When the (110) surface plane of Ti4RuAg in P4/mmm (film thickness 6.4 Å) is calculated with r²SCAN, the D(E) averaged from about 0.2 eV below to about 0.2 eV above E_F is 1.220 states/eV per atom.
When the (010) surface plane of TiIr2 in Cmmm (film thickness 11.8 Å) is calculated with vdW-DF, the D(E) averaged from about 0.2 eV below to about 0.2 eV above E_F is 0.836 states/eV per atom.
We ran vdW-DF-cx on the (0001) surface plane of Rh3In4 in R-3m (film thickness 21.7 Å) and found that its D(E) averaged from about 0.2 eV below to about 0.2 eV above E_F is 0.495 states/eV per atom.
We ran r²SCAN on the (100) surface plane of NiAg2Al4 in I4mm (film thickness 5.7 Å) (remark: doubtful: the cells may differ in a second way, such as a distortion that only some of them made, so their differences needn't come from the stated change) and found that its D(E) averaged from about 0.2 eV below to about 0.2 eV above E_F is 0.336 states/eV per atom.
We ran PBEsol on the (11-20) surface plane of AuGa in P6_3/mmc (film thickness 5.8 Å) and found that its D(E) averaged from about 0.2 eV below to about 0.2 eV above E_F is 0.477 states/eV per atom.
We ran BEEF-vdW on the (100) surface plane of TaV2Co5 in I4/mmm (film thickness 7.2 Å) and found that its D(E) averaged from about 0.2 eV below to about 0.2 eV above E_F is 1.462 states/eV per atom.
When the (11-20) surface of VCoSi in P63mc (3.9 Å film) is calculated with r²SCAN, the D(E) averaged from about 0.2 eV below to about 0.2 eV above E_F is 0.790 states/eV per atom.
When the (100) surface plane of LaScIn in P4/nmm (film thickness 9.4 Å) is calculated with MS-PBEl (remark: doubtful: the cells may differ in a second way, such as a distortion that only some of them made, so their differences needn't come from the stated change), the D(E) averaged from about 0.2 eV below to about 0.2 eV above E_F is 1.376 states/eV per atom.